crystal; symmetry; case; theory; remark; A(⁹¹Zr) principal value (smallest in magnitude) [MHz]; A(⁹¹Zr) principal value (middle in magnitude) [MHz]; A(⁹¹Zr) principal value (largest in magnitude) [MHz]
monoclinic ZrO2; #14; Ga(Zr)-N(O) complex, charge -1, spin 1/2, on the O site with 3 Zr at a mean 2.09 Å, about C1 symmetry, nucleus: Zr with 6 O at 2.05 to 2.30 Å and 1 N at 2.21 Å, 2.21 Å from the atom with the most spin; hybrid DFT (HSE06); "this charge is never the stable one; the isotropic part is numerically unsure by about 3 MHz; the isotropic part lacks core polarization"; 12.5; 13.4; 14.7